DFT results

Calculations on cubic ordered Mg0.75Zn0.25S (P-43m, No. 215) with r²SCAN yield an effective LO phonon energy ħω_LO of 50 meV.
With r²SCAN, we obtain for RuP3 (P-1) an effective LO phonon energy ħω_LO of 44 meV.
With r²SCAN, we obtain for Sr3GaN3 (P63/m) an effective LO phonon energy ħω_LO of 50 meV.
Calculations on Bi2Si3O9 (P63/m) with r²SCAN yield an effective LO phonon energy ħω_LO of 60 meV.
Calculations on rhombohedral Ta3Sb(PO4)6 (R3, No. 146) with r²SCAN yield an effective LO phonon energy ħω_LO of 75 meV.
Calculations on cubic La2Pd2O7 (Fd-3m, No. 227) with r²SCAN yield an effective LO phonon energy ħω_LO of 40 meV.
Calculations on BiAlTeO6 (P312) with r²SCAN yield an effective LO phonon energy ħω_LO of 57 meV.
Calculations on monoclinic Ca2BiAlO6 (P21/c, No. 14) with r²SCAN yield an effective LO phonon energy ħω_LO of 68 meV.
Calculations on CuC6N2H4SCl (Ima2) with r2SCAN+rVV10 and r2SCAN yield an effective LO phonon energy ħω_LO of 19 meV.
Calculations on orthorhombic Ag3NbTe2Se2 (Cmm2, No. 35) with r2SCAN+rVV10 and r2SCAN yield an effective LO phonon energy ħω_LO of 18 meV.
With r2SCAN+rVV10 and r2SCAN, we obtain for orthorhombic BaLaCuSe3 (Cmcm, No. 63) an effective LO phonon energy ħω_LO of 21 meV.
Calculations on Cu2CdSiSeS3 (Cm) with r²SCAN yield an effective LO phonon energy ħω_LO of 30 meV.
With r²SCAN, we obtain for tetragonal Na2SrV4O12 (P4/nbm, No. 125) an effective LO phonon energy ħω_LO of 52 meV.
Calculations on tetragonal Ag4TiTe4 (I-42m, No. 121) with r2SCAN+rVV10 and r2SCAN yield an effective LO phonon energy ħω_LO of 18 meV.
With r2SCAN+rVV10 and r2SCAN, we obtain for Zn(H2PO2)2 (Pmma) an effective LO phonon energy ħω_LO of 50 meV.
With r²SCAN, we obtain for tetragonal Cu2ZnSnS4 (I-42m, No. 121) an effective LO phonon energy ħω_LO of 35 meV.
Calculations on monoclinic Ge2TeS2 (Cc, No. 9) with r2SCAN+rVV10 and r2SCAN yield an effective LO phonon energy ħω_LO of 27 meV.
With r2SCAN+rVV10 and r2SCAN, we obtain for orthorhombic Sr2CdAs2 (Cmc21, No. 36) an effective LO phonon energy ħω_LO of 23 meV.
Calculations on Cu3VTe3S (R3m) with r²SCAN yield an effective LO phonon energy ħω_LO of 19 meV.
Calculations on vacancy-ordered double perovskite Rb2PdBr6 (Fm-3m, No. 225) with r2SCAN+rVV10 and r2SCAN yield an effective LO phonon energy ħω_LO of 11 meV.
With r²SCAN, we obtain for tetragonal AlTaO4 (I41md, No. 109) an effective LO phonon energy ħω_LO of 83 meV.
With r²SCAN, we obtain for monoclinic ordered Sc0.125Ga0.875N (Cm, No. 8) an effective LO phonon energy ħω_LO of 90 meV.
With r²SCAN, we obtain for rhombohedral CaAl2As2 (R-3m, No. 166) an effective LO phonon energy ħω_LO of 34 meV.
With r²SCAN, we obtain for hexagonal Bi2Ge3O9 (P63/m, No. 176) an effective LO phonon energy ħω_LO of 54 meV.